According to r2SCAN, a (001) slab of Ga4Au3Sr (space group P4/mmm) (terminated by Au over 2 Ga, Au and 2 Ga) has a work function of 4.4 eV.
According to r2SCAN+rVV10, a (101) slab of Bi2SnBa7O2 (space group I4/mmm) (terminated by BaO over Ba) has a work function of 2.0 eV.
According to r2SCAN, a (101) slab of Os2BaP2 (space group I4/mmm) (terminated by P over Os) has a work function of 4.4 eV.
At the r2SCAN level, a (114) slab of CoMn3 (space group I4/mmm) (terminated by CoMn3 over CoMn3) shows a work function of 4.5 eV.
According to r2SCAN, the (011) surface of SrAg2InGe (space group Imm2) (ending in Sr over In) has a work function of 2.3 eV.
According to r2SCAN, a (001) slab of Ni3La2 (space group Cmce) (terminated by a half-occupied layer of La over Ni) has a work function of 2.9 eV.
At the r2SCAN level, a (10-11) slab of C14 Laves phase Fe2Ta (terminated by a half-occupied layer of Ta over 2 Fe) shows a work function of 4.2 eV.
At the r2SCAN level, the (100) surface of Ca4Pt3Au (space group P4/mmm) (ending in Ca2PtAu over Ca2Pt2) shows a work function of 3.0 eV.